First-principles data

| Formula | Theory | Remark | Result |
|---|---|---|---|
| RuAl(110) on Ta2C(01−11) (anti-CdI2 structure) | r²SCAN+rVV10 | this method failed its lab check | work of separation 4.37 J m-2; Wad (capped at 2γ_metal) 4.37 J m-2; contact angle 52 ° |
| Pm-3m NbRh3(100) on Pa-3 RuS2(100) | r²SCAN+rVV10 | this method failed a lab check: work of separation | work of separation 3.27 J m-2 |
| cubic HfO₂ (111) covered by rhombohedral MoS₂ (0001) | r²SCAN+rVV10 | - | work of separation 0.36 J m-2; shortest interatomic distance across the interface 3.10 angstrom; interface dipole barrier -0.05 eV |
| Ti-ended Mn5Si3-structured Ti₅Si₃ (0001)–Mg (0001) interface | r²SCAN+rVV10 | - | work of separation 1.97 J m-2; Wad (capped at 2γ_metal) 1.33 J m-2; contact angle 0 °; interfacial distance 1.41 angstrom |
| monoclinic Y₂Si₂O₇ (110) covered by hexagonal BN (0001) | r²SCAN+rVV10 | - | work of separation 0.37 J m-2; shortest interatomic distance across the interface 2.72 angstrom; interface dipole barrier -0.37 eV |
| TiO₂ (101) (I4₁/amd) covered by orthorhombic P (010) | r²SCAN+rVV10 | - | work of separation 0.33 J m-2; shortest interatomic distance across the interface 2.99 angstrom; interface dipole barrier -0.54 eV |
| cubic InP (110) covered by orthorhombic CuSe₂ (010) | r²SCAN+rVV10 | this method failed a lab check: work of separation | work of separation 0.52 J m-2 |
| cubic Pd₁₆S₇ (110) covered by fcc Cu (110) | r²SCAN+rVV10 | - | work of separation 3.16 J m-2; shortest interatomic distance across the interface 2.21 angstrom; ΔΦ (Cu relative to Pd₁₆S₇) -0.43 eV |
| F-43m GaN(110) on F-43m YNiSb(110) | r²SCAN+rVV10 | - | work of separation 1.98 J m-2; shortest interatomic distance across the interface 2.06 angstrom; interface dipole barrier 0.86 eV |
| Ir(001) on YVO4(100) (zircon structure) | r²SCAN+rVV10 | this method failed a lab check: a work of adhesion's change between two substrates | work of separation 1.12 J m-2; Wad (capped at 2γ_metal) 1.12 J m-2; contact angle 133 ° |
| cubic CeO₂ (110) covered by cubic PrN (100) | r²SCAN+rVV10 | - | work of separation 1.87 J m-2; shortest interatomic distance across the interface 2.41 angstrom; interface dipole barrier -0.09 eV |
| rhombohedral BiFeO₃ (112̄0) covered by CsCl-type TiRe (110) | r²SCAN+rVV10 | this method failed a lab check: work of separation | work of separation 3.77 J m-2 |